r²SCAN+rVV10 gives C14H12CuN2O8S2 (space group P-1) an electrons per atom (filled shells, N 2p) of 4.1, a band centre from the valence band top (filled shells, N 2p) of -3.97 eV, an electrons per atom (filled shells, H 1s) of 0.6, a band centre from the valence band top (filled shells, H 1s) of -5.90 eV, an electrons per atom (filled shells, Cu 3d) of 9.2 and a band centre from the valence band top (filled shells, Cu 3d) of -1.75 eV.
r²SCAN+rVV10 shifted to the HSE06 gap gives Cs2AgCuBr4 (space group Fddd) a refractive index at long wavelengths of 1.79, an electronic permittivity of 3.22, a refractive index at 589 nm of 1.83, a birefringence at long wavelengths of 0.024, a birefringence at 589 nm of 0.023 and a Abbe number of 30.